Calculated properties

A nitrogen dopant on an oxygen site in monoclinic Ga2O3 (charge 0, spin 1/2, on the O site with 3 Ga at a mean 1.87 Å, about Cs symmetry, nucleus: Ga with 6 O at 1.94 to 2.09 Å, 3.47 Å from the atom with the most spin) was studied in DD-PBE0 on HSE06 geometries (remark: the isotropic part lacks core polarization), where its ⁶⁹Ga isotropic hyperfine coupling equals -4.72 MHz and its dipolar hyperfine coupling T(⁶⁹Ga) (A∥ = A_iso + 2T) equals 0.37 MHz.